Computed values

Within DFT-r2SCAN, the aluminum interstitial (Al_i) in wurtzite zinc oxide (P6_3mc, no. 186) (net charge +3 e) (remark: its structure depends on the supercell's size) is found to have a distance from Al to O (the nearest O) of 1.75 Å, a distance from Al to O (the 2nd to 3rd nearest O) of 1.79 Å, a distance from Al to O (the 4th nearest O) of 1.81 Å and a distance from Al to Zn (the nearest Zn) of 2.61 Å.